Calculated properties

Crystal	Symmetry	Method	E_form [eV atom⁻¹]
Sr2MgRh4Sb3	P-4m2	r²SCAN	-0.8
AlRuIrO6	P-31c	r²SCAN	-1.6
Cu3AuZn2	C2/c	r²SCAN	0.0
ZnCoGe2O6	P21/c	r²SCAN+U	-1.7
HfFeRuAl	F-43m	r²SCAN	-0.5
ZrCo6Si6	P6/mmm	r²SCAN	-0.5
PbTaSe2	P-6m2	r²SCAN	-0.8
Ag4GaAl2	P3m1	r²SCAN	0.0
Sc6Co5Cu	Immm	r²SCAN	-0.3
CrPa(PO4)2	C2/m	r²SCAN+U	-2.8
Zr2Ti4C3S3	C2/c	r²SCAN	-1.4
TbCuAs2	P4/nmm	r²SCAN	-1.0